Computed values

* densified SiO₂ glass, one Ne atom, closest guest–host pair Ne···O at 2.31 Å, in one cell's bottleneck, bounded by a ring of 8 Si plus 8 O and centred 2 Å from the nearest atom of the glass without the guest: r2SCAN+rVV10 (remark: not checked against measurements; the glass is a bond-switching model) permeation barrier (highest point on the lowest-barrier path through the glass, relative to the free gas) 0.48 eV, diffusion barrier (highest point on the lowest-barrier path through the glass, relative to the lowest-energy site) 0.66 eV, permeation-barrier zero-point correction ΔE_ZPE 0.03 eV
* amorphous organosilicate dielectric (SiCOH) averaging 0.67 methyl groups per silicon atom (simulated as Si₂₇C₁₈O₄₅H₅₄), one Ne atom, at the limiting aperture of a single model cell, centered 1.65 Å from the closest atom of the undeformed glass, with a nearest contact of 2.28 Å from diffusant Ne to network H: r2SCAN+rVV10 (remark: not checked against measurements; the glass is a bond-switching model; the top is approximate, as no saddle converged) permeation barrier (highest point on the lowest-barrier path through the glass, relative to the free gas) 0.02 eV, diffusion barrier (highest point on the lowest-barrier path through the glass, relative to the lowest-energy site) 0.16 eV, permeation-barrier zero-point correction ΔE_ZPE 0.01 eV